compound & system & method & remark & activation barrier from the adsorbed reactant [eV] \\
\hline
reaction Ru(acac)2(CO)* → Ru(acac)(CO)* + acac* on Ru(10-11) & acac: acetylacetonate & RPBE//rev-vdW-DF2 & the barrier may be too low, as DFT didn't follow the whole path & 0.27 \\